DFT results

As measured, FePt3 (isoferroplatinum, Pm-3m) has a density of 18.42 g/cm³ (calculated from X-ray cell). We ran GGA-PBEsol on FePt3 [P4/mmm] and found that its lattice constant a is 3.865 Å, its lattice constant c is 3.822 Å, its density is 18.64 g/cm³, its mean distance to the nearest neighbour is 2.718 Å, its shortest distance from Fe to its first shell of neighbours is 2.718 Å and its longest distance from Fe to its first shell of neighbours is 2.733 Å.
We ran GGA-PBEsol on CoHfNiSi2 [I-4m2] (-0.5% [110] uniaxial strain) and found that its lattice constant a is 3.678 Å, its lattice constant c is 9.659 Å, its density is 8.956 g/cm³, its mean distance to the nearest neighbour is 2.354 Å, its shortest distance from Hf to its first shell of neighbours is 2.837 Å and its longest distance from Hf to its first shell of neighbours is 3.035 Å.
When ScSe2Te2V [P-6m2] (-1% biaxial strain parallel to (0001)) is calculated with PBE+D3(BJ), the lattice constant a is 3.391 Å, the lattice constant c is 13.67 Å, the density is 6.211 g/cm³, the mean distance to the nearest neighbour is 2.703 Å, the shortest distance from Sc to its first shell of neighbours is 2.901 Å and the longest distance from Sc to its first shell of neighbours is 2.901 Å.
We ran GGA-PBEsol on BaHfZn2 [P4/mmm] (-1% [110] uniaxial strain) and found that its lattice constant a is 3.397 Å, its lattice constant c is 7.782 Å, its density is 8.259 g/cm³, its mean distance to the nearest neighbour is 2.950 Å, its shortest distance from Hf to its first shell of neighbours is 2.801 Å and its longest distance from Hf to its first shell of neighbours is 2.815 Å.
In the lab, CSi (P3m1) shows a = 3.079, c = 47.85 Å (19H). In the lab, CSi (6H, P63mc) shows a density of 3.22 g/cm³ (ceramic, 298 K, hot-pressed CSi-N grade, minor sintering additives, about 0.6 wt% O). When 18H-CSi is calculated with GGA-PBEsol, the lattice constant a is 3.084 Å, the lattice constant c is 45.42 Å, the density is 3.204 g/cm³, the mean distance to the nearest neighbour is 1.888 Å and the shortest distance from Si to another atom is 1.887 Å.
We ran PBE+U on LaBiV2O8 [I-4m2] and found that its lattice constant a is 7.474 Å and its lattice constant c is 6.555 Å.
We ran PBE+D3(BJ) on ordered MoSe0.5Te1.5 [P3m1] and found that its lattice constant a is 3.440 Å, its lattice constant c is 13.44 Å, its density is 7.882 g/cm³ and its mean distance to the nearest neighbour is 2.657 Å.
We ran GGA-PBEsol on ordered AlTa0.5Nb0.5O4 [Cm] and found that its lattice constant a is 15.97 Å, its lattice constant b is 3.612 Å, its lattice constant c is 4.945 Å, its density is 5.306 g/cm³, its mean distance to the nearest neighbour is 1.837 Å and its β of the conventional cell is 90.03 °.
When Si4TaTi [F222] is calculated with GGA-PBE, the lattice constant a is 4.819 Å, the lattice constant b is 8.335 Å, the lattice constant c is 8.645 Å, the density is 6.526 g/cm³, the mean distance to the nearest neighbour is 2.553 Å and the shortest distance from Ta to its first shell of neighbours is 2.600 Å.
When Ga2Ge2Se5 [P-3m1] (at a pressure of 2 GPa) is calculated with rev-vdW-DF2, the lattice constant a is 3.805 Å, the lattice constant c is 15.31 Å, the density is 5.875 g/cm³, the mean distance to the nearest neighbour is 2.635 Å, the shortest distance from Ga to its first shell of neighbours is 2.512 Å and the longest distance from Ga to its first shell of neighbours is 2.820 Å.
We ran PBE+U on CaCrO5Ta [C2/c] and found that its lattice constant a is 6.764 Å, its lattice constant b is 9.515 Å, its lattice constant c is 7.483 Å and its β of the conventional cell is 114.1 °.
When Co3Ir [Cmmm] (+1.5% biaxial strain parallel to (001)) is calculated with GGA-PBEsol, the lattice constant a is 5.140 Å, the lattice constant b is 7.182 Å, the lattice constant c is 2.540 Å, the density is 13.07 g/cm³, the mean distance to the nearest neighbour is 2.540 Å and the shortest distance from Ir to its first shell of neighbours is 2.540 Å.
We ran GGA-PBEsol on FeS5Th2 [C2/c] (NM calculation) and found that its lattice constant a is 16.65 Å, its lattice constant b is 5.513 Å, its lattice constant c is 7.010 Å, its density is 7.076 g/cm³ and its mean distance to the nearest neighbour is 2.494 Å.
We ran rev-vdW-DF2 on MoVS4 [P-6m2] (+2% uniaxial strain along [1-100]) and found that its lattice constant a is 3.208 Å, its lattice constant c is 12.03 Å, its density is 4.314 g/cm³, its mean distance to the nearest neighbour is 2.380 Å, its shortest distance from V to its first shell of neighbours is 2.353 Å and its longest distance from V to its first shell of neighbours is 2.369 Å.
We ran GGA-PBE on CNbSbSn [P3m1] (at a pressure of 0.5 GPa) and found that its lattice constant a is 3.282 Å, its lattice constant c is 8.965 Å, its density is 6.859 g/cm³, its mean distance to the nearest neighbour is 2.331 Å and its mean distance from the Sb site to its 3 nearest neighbours is 2.176 Å.
We ran rev-vdW-DF2 on SnGe3S2Se2 [Pm] (+0.8% biaxial strain in the (001) plane) and found that its lattice constant a is 4.485 Å, its lattice constant b is 3.879 Å, its lattice constant c is 10.87 Å, its density is 4.907 g/cm³, its mean distance to the nearest neighbour is 2.535 Å and its shortest distance from Sn to its first shell of neighbours is 2.657 Å.